Calculated properties

## tantalum tungsten germanide (TaWGe) (P6̄2m, no. 189)
PET-MAD-S 1.6 (machine-learned potential) results
volume: 15.9 Å³/atom

## intermetallic CuAl₂Ru₂ (P4/m, no. 83)
DFT (PBEsol) results
volume: 13.1 Å³/atom

## rubidium cadmium indium iodide (RbCdInI₆) (P312, no. 149)
MACE-MPA-0+D3(BJ) (machine-learned potential) results
remark: doubtful: it relaxed to a cell whose proportions differ from the given one's by over 8%
volume: 42.7 Å³/atom

## gold indium antimonide (Au₄In₃Sb) (Pmm2, no. 25)
DFT (PBEsol) results
volume: 20.9 Å³/atom